Crystal & Space group & System & Method & Remark & Result \\
\hline
NiAl & Pm-3m & N interstitial & r2SCAN meta-GGA & not checked against measurements & formation energy relative to that of N's most stable site (extreme Ni-rich limit, where a native defect costs no energy) 0.02 eV \\
Zr$_{3}$Al & Pm-3m & defect pair of a vacant Zr site and a N interstitial & DFT (PBEsol) & not checked against measurements & formation energy relative to that of N's most stable site (extreme Zr-rich limit, where a native defect costs no energy) 2.44 eV; formation energy relative to that of N's most stable site (extreme Al-rich limit, where a native defect costs no energy) 2.00 eV; formation energy relative to that of N's most stable site (chemical potentials midway between their two extremes) 2.22 eV \\
HfSi & Pnma & defect pair of a vacant Hf site and a N interstitial & r2SCAN meta-GGA & not checked against measurements & formation energy relative to that of N's most stable site (extreme Hf-rich limit, where a native defect costs no energy) 6.28 eV; formation energy relative to that of N's most stable site (extreme Si-rich limit, where a native defect costs no energy) 0.00 eV; formation energy relative to that of N's most stable site (chemical potentials midway between their two extremes) 2.35 eV \\
Al$_{3}$Zr & I4/mmm & defect pair of a vacant Zr site and a N interstitial, Al3Zr-type structure & r2SCAN meta-GGA & not checked against measurements & formation energy relative to that of N's most stable site (extreme Al-rich limit, where a native defect costs no energy) 0.00 eV; formation energy relative to that of N's most stable site (extreme Zr-rich limit, where a native defect costs no energy) 2.00 eV; formation energy relative to that of N's most stable site (chemical potentials midway between their two extremes) 0.60 eV \\